Computed values

corundum (Al2O3), vacancy-zinc pair (V(O)–Zn(Al)), charge 0, spin 1/2, about C1 symmetry, nucleus: O with 3 Al at 1.80 to 1.94 Å and 1 Zn at 2.17 Å, 2.17 Å from the atom with the most spin
functional: HSE06
principal component of A(¹⁷O) with the smallest absolute value: -18.4 MHz
¹⁷O HFC principal value Aii (second largest in magnitude): -18.4 MHz
largest-magnitude principal value of the ¹⁷O hyperfine tensor: -33.8 MHz
core-polarization contribution to the ¹⁷O isotropic hyperfine coupling constant: 3.76 MHz

monoclinic HfO2, zirconium-tungsten pair (Zr(Hf)–W(Hf)), charge 0, spin 1, about C1 symmetry, nucleus: O with 1 W at 2.13 Å and 3 Hf at 2.14 to 2.25 Å, 2.13 Å from the atom with the most spin
functional: HSE06
principal component of A(¹⁷O) with the smallest absolute value: 0.41 MHz
¹⁷O HFC principal value Aii (second largest in magnitude): 4.25 MHz
largest-magnitude principal value of the ¹⁷O hyperfine tensor: -5.55 MHz
core-polarization contribution to the ¹⁷O isotropic hyperfine coupling constant: 1.31 MHz

rutile GeO2, gallium-aluminum pair (Ga(Ge)–Al(Ge)), charge -1, spin 1/2, about Cs symmetry, nucleus: O with 2 Ge at 1.86 to 1.87 Å and 1 Al at 1.88 Å, 2.67 Å from the atom with the most spin, mean of 2 alike
functional: HSE06
principal component of A(¹⁷O) with the smallest absolute value: 1.23 MHz
¹⁷O HFC principal value Aii (second largest in magnitude): 1.31 MHz
largest-magnitude principal value of the ¹⁷O hyperfine tensor: -11.4 MHz
core-polarization contribution to the ¹⁷O isotropic hyperfine coupling constant: 3.27 MHz

tetragonal O3SrTi, substitutional rhenium on the titanium site (Re(Ti)), charge 0, spin 3/2, about C4h symmetry, nucleus: O with 2 Ti at 1.93 to 1.98 Å and 3 Sr at 2.75 to 2.76 Å, 4.38 Å from the atom with the most spin, mean of 24 alike
functional: HSE06
remark: some of the distortion may be the host's own
principal component of A(¹⁷O) with the smallest absolute value: 0.10 MHz
¹⁷O HFC principal value Aii (second largest in magnitude): 0.11 MHz
largest-magnitude principal value of the ¹⁷O hyperfine tensor: -0.51 MHz
core-polarization contribution to the ¹⁷O isotropic hyperfine coupling constant: 0.01 MHz

monoclinic ZrO2 [P21/c], C on O's site next to Ga on Zr's site, charge +2, spin 1/2, on the O site with 3 Zr at a mean 2.09 Å, about C1 symmetry, nucleus: O with 1 Ga at 1.93 Å and 3 Zr at 2.14 to 2.29 Å, 3.07 Å from the atom with the most spin
functional: HSE06
principal component of A(¹⁷O) with the smallest absolute value: -8.83 MHz
¹⁷O HFC principal value Aii (second largest in magnitude): -8.87 MHz
largest-magnitude principal value of the ¹⁷O hyperfine tensor: -15.9 MHz
core-polarization contribution to the ¹⁷O isotropic hyperfine coupling constant: 1.69 MHz

alpha-quartz O2Si, zirconium-carbon pair (Zr(Si)–C(O)), charge +1, spin 1/2, about C1 symmetry, nucleus: O with 2 Si at 1.60 to 1.62 Å, 2.88 Å from the atom with the most spin
functional: HSE06
remark: a lower, rearranged state exists
principal component of A(¹⁷O) with the smallest absolute value: -2.73 MHz
¹⁷O HFC principal value Aii (second largest in magnitude): -2.92 MHz
largest-magnitude principal value of the ¹⁷O hyperfine tensor: -13.6 MHz
core-polarization contribution to the ¹⁷O isotropic hyperfine coupling constant: 2.67 MHz

cubic O3Y2, hafnium-aluminum pair (Hf(Y)–Al(Y)), charge 0, spin 1/2, on the Y site with 6 O at a mean 2.28 Å and the Y site with 6 O at a mean 2.28 Å, about C1 symmetry, nucleus: O with 4 Y at 2.23 to 2.31 Å, 4.09 Å from the atom with the most spin
functional: HSE06
principal component of A(¹⁷O) with the smallest absolute value: -16.9 MHz
¹⁷O HFC principal value Aii (second largest in magnitude): -17.6 MHz
largest-magnitude principal value of the ¹⁷O hyperfine tensor: -29.7 MHz
core-polarization contribution to the ¹⁷O isotropic hyperfine coupling constant: 2.63 MHz

beta-Ga2O3 [C2/m], N on O's site next to interstitial Ga, charge +1, spin 1/2, on the O site with 3 Ga at a mean 1.87 Å, about Cs symmetry, nucleus: O with 3 Ga at 1.84 to 1.98 Å, 3.08 Å from the atom with the most spin, mean of 2 alike
functional: HSE06
remark: this charge is never the stable one
principal component of A(¹⁷O) with the smallest absolute value: -65.6 MHz
¹⁷O HFC principal value Aii (second largest in magnitude): -65.8 MHz
largest-magnitude principal value of the ¹⁷O hyperfine tensor: -101 MHz
core-polarization contribution to the ¹⁷O isotropic hyperfine coupling constant: 8.59 MHz